First-principles data

Task: estimate the DD-PBE0 on HSE06 geometries result for a vacancy–niobium defect pair (Va_O–Nb_Hf) in monoclinic HfO₂ (charge -1, spin 1, on the O site with 4 Hf at a mean 2.20 Å, about C1 symmetry, nucleus: Hf with 7 O at 2.04 to 2.28 Å, 3.32 Å from the atom with the most spin) (remark: hardly checked against measurements for such a metal; the isotropic part lacks core polarization).
Answer: isotropic hyperfine coupling constant of ¹⁷⁷Hf 5.20 MHz and ¹⁷⁷Hf dipolar HFC A_dip (A∥ = A_iso + 2A_dip) -0.19 MHz

Task: estimate the r²SCAN + one-dimensional multiphonon theory with HSE06 coupling result for an oxygen–gold defect pair (Oᵢ–Au_Si) in Si (net spin 1 μB at charge 0 and 0 μB at charge -1) (remark: other routes probably dominate; such values missed their lab check badly, and real capture can be far faster).
Answer: direct multiphonon-emission cross section for conduction-band electron capture at room temperature, q = 0 7e-17 cm²